Computed values

α-cristobalite SiO₂(101) slab with single (Q3) silanols at a coverage of 4.9 nm⁻², C atom (in a molecule with no bond to the surface; bonded to 2 H and 2 C; one of 4 alike) of intact adsorbed HexSH, coverage 0.61 per nm² / r2SCAN on r2SCAN+rVV10 geometries / ground-state q_Bader(C): 0.04 e / final-state Bader charge of C, including the core-hole charge: -1.08 e / increase in the adsorbate's Bader electron population with the core hole (an overestimate of the charge transfer): 0.04 / range of initial-state C 1s core-level shifts among like atoms (max − min): 0.43 eV